DFT results

Q: What does DFT-PBEsol give for In4As2NP [Cm] (at 0.5 GPa) (remark: without LO-TO splitting)?
A: The ω_max(Γ) is 456 1/cm.

Q: What does DFT (LDA) give for CaSn2 [P-3m1] (uniaxial [11-20] strain of +3%) (remark: without LO-TO splitting)?
A: The ω_max(Γ) is 164 1/cm.

Q: What does DFT (r2SCAN) give for CuAu-ordered GaAlAs2 [P-4m2] (remark: without LO-TO splitting)?
A: The ω_max(Γ) is 375 1/cm.

Task: estimate the DFT (r2SCAN) result for MgHgZn2Se4 [P3m1] (remark: without LO-TO splitting).
Answer: ω_max(Γ) 308 1/cm

Task: estimate the DFT-PBEsol result for TaMoSi [P-62m] (remark: without LO-TO splitting).
Answer: ω_max(Γ) 468 1/cm

Task: estimate the CHGNet 0.3.0 (machine-learned potential) result for D022 TaPd3 ((001)-plane biaxial strain: +3%, cell clamped out of plane) (remark: without LO-TO splitting).
Answer: ω_max(Γ) 119 1/cm

Q: What does MACE-MPA-0 (machine-learned potential) give for SrMgYWO6 [Cm] (remark: without LO-TO splitting)?
A: The ω_max(Γ) is 727 1/cm.

Q: What does DFT (r2SCAN) give for Cd7S6Se [R3m] (remark: without LO-TO splitting)?
A: The ω_max(Γ) is 294 1/cm.

Task: estimate the DFT (r2SCAN) result for zinc-blende AlP (remark: without LO-TO splitting).
Answer: ω_max(Γ) 440 1/cm
Experimentally, it has a zone-centre TO phonon of 439 cm⁻¹ (sphalerite, 298 K).

Task: estimate the DFT-PBEsol result for CsLaPbF6 [P3] (remark: without LO-TO splitting).
Answer: ω_max(Γ) 385 1/cm

Task: estimate the r2SCAN+D4 result for LiTlS [P3m1] (strained +3.38% in shear between [0001] and [1-100]) (remark: without LO-TO splitting).
Answer: ω_max(Γ) 382 1/cm

Q: What does DFT-PBEsol give for K4NiSb2S8 [P-1] (on the lattice of K4NiP2S8) (remark: without LO-TO splitting)?
A: The ω_max(Γ) is 394 1/cm.

Task: estimate the DFT (r2SCAN) result for AgCd2GaO4 [I-42m] (remark: without LO-TO splitting).
Answer: ω_max(Γ) 645 1/cm

Q: What does hybrid DFT (HSE06) give for AgSbF6 [R-3] (at 3 GPa) (remark: without LO-TO splitting)?
A: The ω_max(Γ) is 654 1/cm.

Task: estimate the DFT (r2SCAN) result for KTlI2 [R3m] (remark: without LO-TO splitting).
Answer: ω_max(Γ) 110 1/cm

Task: estimate the DFT (r2SCAN) result for AgAl3As2Se2 [P-4m2] (remark: without LO-TO splitting).
Answer: ω_max(Γ) 403 1/cm

Q: What does DFT (r2SCAN) give for CuIrSnS4 [Imma] (remark: without LO-TO splitting)?
A: The ω_max(Γ) is 388 1/cm.

Q: What does SevenNet-l3i5 (machine-learned potential) give for CaSc2Pd3 [P4/mmm] (remark: without LO-TO splitting)?
A: The ω_max(Γ) is 230 1/cm.

Task: estimate the DFT-PBEsol result for Gd3RbTl2S6 [C2/m] (remark: without LO-TO splitting).
Answer: ω_max(Γ) 261 1/cm

Q: What does hybrid DFT (HSE06) give for Ag2Zn2AlGaTe6 [P1] (remark: without LO-TO splitting)?
A: The ω_max(Γ) is 329 1/cm.

Q: What does rVV10 give for W2STe3 [P-3m1] (remark: without LO-TO splitting)?
A: The ω_max(Γ) is 360 1/cm.

Task: estimate the DFT-PBEsol result for Ti2VGe6 [C222] (remark: without LO-TO splitting).
Answer: ω_max(Γ) 292 1/cm

Q: What does GFN1-xTB (tight binding) give for Si3GeSn2 [I-4m2] (remark: without LO-TO splitting)?
A: The ω_max(Γ) is 370 1/cm.

Task: estimate the DFT-PBEsol result for In2Ga2BN5 [I-4m2] (remark: without LO-TO splitting).
Answer: ω_max(Γ) 851 1/cm